We ran r²SCAN+rVV10 on 2-atom Ta nucleus on a Ru(0001) substrate (most stable horizontal arrangement) and found that its shortest Ta-Ta bond length in the cluster is 3.14 Å, its closest contact with a surface Ru atom is 2.34 Å, its net Bader charge of the cluster is 1.62 e, its net Hirshfeld spin moment of the cluster is 0.0 μB and its cluster–support adhesion energy, E_adh (gas-phase cluster fixed in the adsorbed geometry as reference, positive for binding) is 14.16 eV. We ran r2SCAN on a Zn atom (bonded to 4 O; 3.47 Å from the defect) at interstitial H (charge -1; as a hydroxyl; nearest metals Zn at 2.4 Å, Zn at 2.6 Å, Zn at 2.7 Å, Zn at 2.7 Å and Zn at 2.9 Å) in non-crystalline In-Zn oxide of metal composition In:Zn = 1:1 (remark: such values missed their lab check; a learned potential made the glass; it may ionize in a larger cell; metals trap two of the electrons, and in HSE06 such forms are almost never as stable as charge +1; includes a lasting rearrangement of the glass) and found that its ⁶⁷Zn NMR quadrupolar coupling parameter C_Q is -31.2 MHz and its electric field gradient asymmetry parameter is 0.34.